DFT results

hybrid DFT (HSE06) gives ZrPd₂Sb (P6₃/mmc, hexagonal) (remark: doubtful: it includes the strain energy of another functional's geometry) an E_form of -0.89 eV per atom. mBEEF predicts that Cd₂HgS₂Se (Cmc2₁, orthorhombic) has an E_form of -0.55 eV per atom. optB88-vdW gives Hf₃Ti₂C₅ (Immm, orthorhombic) (remark: doubtful: it includes the strain energy of another functional's geometry) an E_form of -1.07 eV per atom. DFT (r2SCAN) predicts that Sc₅RhPd₄ (P4/mmm, tetragonal) has an E_form of -0.96 eV per atom. MACE-MPA-0 (machine-learned potential) gives KCuH₂ (C2/m, monoclinic) an E_form of -0.20 eV per atom. DFT-PBEsol predicts that AgCu₂PSe₄ (I-42m, tetragonal) has an E_form of -0.12 eV per atom. DFT (r2SCAN) predicts that Y₄Hf₂As₅P (Cm, monoclinic) has an E_form of -1.62 eV per atom. MS-PBEl predicts that In₂S₅ (C2/m, monoclinic) (remark: doubtful: it includes the strain energy of another functional's geometry) has an E_form of -0.12 eV per atom. SOGGA gives FeTa2O6 (C2/m) (remark: doubtful: it includes the strain energy of another functional's geometry) an E_form of -2.32 eV per atom. DFT-PBEsol predicts that ZrRuSb (F-43m, cubic) has an E_form of -0.57 eV per atom. DFT (r2SCAN) gives Sc₂ZnO₄ spinel an E_form of -3.19 eV per atom. DFT-PBEsol gives Sc₄SbTeSeS (P2/m, monoclinic) an E_form of -1.47 eV per atom.